{"compound": "Al2V2Re2O15", "space_group": "R32", "method": "NEVPT2", "energy of the ⁴T2 crystal-field band of trivalent chromium [eV]": 1.94, "Cr(III) ⁴T1(F) vertical excitation energy [eV]": 2.92}
{"compound": "NaAlGe2O6", "space_group": "R3", "method": "NEVPT2", "energy of the ⁴T2 crystal-field band of trivalent chromium [eV]": 1.97, "Cr(III) ⁴T1(F) vertical excitation energy [eV]": 2.96}
{"compound": "Ba4Al2Hf2O11", "space_group": "P6_3/mmc", "method": "NEVPT2", "energy of the ⁴T2 crystal-field band of trivalent chromium [eV]": 1.84, "Cr(III) ⁴T1(F) vertical excitation energy [eV]": 2.80}
{"compound": "O3-NaScO2", "method": "NEVPT2", "energy of the ⁴T2 crystal-field band of trivalent chromium [eV]": 2.01, "Cr(III) ⁴T1(F) vertical excitation energy [eV]": 3.02}
{"compound": "NaAlMo2O8", "space_group": "C2/c", "method": "NEVPT2", "energy of the ⁴T2 crystal-field band of trivalent chromium [eV]": 2.12, "Cr(III) ⁴T1(F) vertical excitation energy [eV]": 3.16}
{"compound": "FrGaF4", "space_group": "P-62m", "method": "NEVPT2", "energy of the ⁴T2 crystal-field band of trivalent chromium [eV]": 1.89, "Cr(III) ⁴T1(F) vertical excitation energy [eV]": 2.93}
{"compound": "AlMoReO8", "space_group": "P2_1/m", "method": "NEVPT2", "energy of the ⁴T2 crystal-field band of trivalent chromium [eV]": 1.97, "Cr(III) ⁴T1(F) vertical excitation energy [eV]": 2.97}
{"compound": "Na3Al3(PO4)4", "space_group": "P-1", "method": "NEVPT2", "energy of the ⁴T2 crystal-field band of trivalent chromium [eV]": 1.57, "Cr(III) ⁴T1(F) vertical excitation energy [eV]": 2.52}
{"compound": "InTiAsO6", "space_group": "P312", "method": "NEVPT2", "energy of the ⁴T2 crystal-field band of trivalent chromium [eV]": 1.41, "Cr(III) ⁴T1(F) vertical excitation energy [eV]": 2.28}
{"compound": "Ra2ScGaO5", "space_group": "P63/mmc", "method": "NEVPT2", "energy of the ⁴T2 crystal-field band of trivalent chromium [eV]": 1.80, "Cr(III) ⁴T1(F) vertical excitation energy [eV]": 2.78}
{"compound": "Cs3ScV2O8", "space_group": "P-3m1", "method": "NEVPT2", "energy of the ⁴T2 crystal-field band of trivalent chromium [eV]": 1.66, "Cr(III) ⁴T1(F) vertical excitation energy [eV]": 2.59}
{"compound": "ScGeAsO6", "space_group": "P312", "method": "NEVPT2", "energy of the ⁴T2 crystal-field band of trivalent chromium [eV]": 1.48, "Cr(III) ⁴T1(F) vertical excitation energy [eV]": 2.37}
{"compound": "ScGeSbO6", "space_group": "P4_2nm", "method": "NEVPT2", "energy of the ⁴T2 crystal-field band of trivalent chromium [eV]": 2.05, "Cr(III) ⁴T1(F) vertical excitation energy [eV]": 3.06}
{"compound": "Ba5Al4SnO13", "space_group": "P6_3/mmc", "method": "NEVPT2", "energy of the ⁴T2 crystal-field band of trivalent chromium [eV]": 1.94, "Cr(III) ⁴T1(F) vertical excitation energy [eV]": 2.93}